{"compound": "tetragonal Cd2SiTe4", "space_group": "I-42m", "method": "MACE-MPA-0+D3(BJ) (machine-learned potential)", "bulk modulus [GPa]": 28}
{"compound": "Rb2V2Br5Cl", "space_group": "Amm2", "method": "HISS", "remark": "not the ground state", "magnetic moment [μB per atom]": 0.60}
{"compound": "Sr2Mn2OTe2F2", "space_group": "I4/mmm", "system": "-0.5% uniaxial strain along [110]", "method": "CHGNet 0.3.0 (machine-learned potential)", "remark": "without LO-TO splitting", "highest zone-center phonon [cm⁻¹]": 318}
{"compound": "tetragonal Sc2Ag3", "space_group": "I4/mmm", "method": "mBEEF", "formation energy [eV per atom]": -0.37}